DFT results

Formula; Method; Remark; Result
AlGaN2(100) [Pmc2_1] [wurtzite (11-20)]/Cr2O3(01-12) [R-3c] junction; r2SCAN+rVV10; -; "W_sep 3.60 J/m^2; minimum interfacial distance 1.83 Å; interface dipole 0.0882 eV"
SrNb4O6(001) [P4/mmm]/Si2N2O(010) [Cmc2_1] junction; r2SCAN+rVV10; this method failed a lab check: work of separation; W_sep 2.17 J/m^2